Calculated properties

When the reaction O-H* + O-Y(OH)2* → (O)2Y(OH)* + H2O (condensation; following O-H* + YCp3 → O-Y(C5H5)2* + CpH and then O-Y(C5H5)2* + H2O → O-Y(C5H5)(OH)* + CpH and then O-Y(C5H5)(OH)* + H2O → O-Y(OH)2* + CpH; the grafted Y is bonded to two O and one OH of the surface) on a-SiO2 at a surface coverage of 4.1 OH/nm² (simulation cell of area 1.45 nm²) is calculated with transition-state theory on r²SCAN+rVV10 (remark: not checked against measurements; a surface group had already gained or lost an atom, unlike in the equation; may be largely strain; one patch of a glass that a learned potential made; the products lie above the transition state; the starting fragment isn't quite the equation's), the log₁₀ of the barrier-crossing rate constant (s⁻¹) starting from the initial state at 100 °C is 11.2, the log₁₀ of the barrier-crossing rate constant (s⁻¹) starting from the initial state at 200 °C is 11.3, the log₁₀ of the barrier-crossing rate constant (s⁻¹) starting from the initial state at 300 °C is 11.4 and the log₁₀ of the barrier-crossing rate constant (s⁻¹) starting from the initial state at 400 °C is 11.5.